HSE06 run on tetragonal Ga2NiRhLa (P4/nmm), (100) slab, 4.3 Å thin film (remark: doubtful) finished: mean density of states in a window of roughly ±0.2 eV centred on E_F = 0.322 states/eV per atom
r2SCAN+SOC run on monoclinic TiCu2Te3 (P21/m), nanosheet, 2 ML finished: mean density of states in a window of roughly ±0.2 eV centred on E_F = 0.195 states/eV per atom
r2SCAN+D4 run on NaAg2Cl3 (I4/mmm), (100) surface, 5.8 Å film finished: calculated smallest valence-to-conduction band gap at the same k-point = 2.057 eV
TASK run on cubic NiIrBa2O6 (Fm-3m), Co_Ni center, substitution level 1/4 finished: cell spin magnetic moment = 21.02 μB, maximum spin magnetic moment on a single atom = 2.924 μB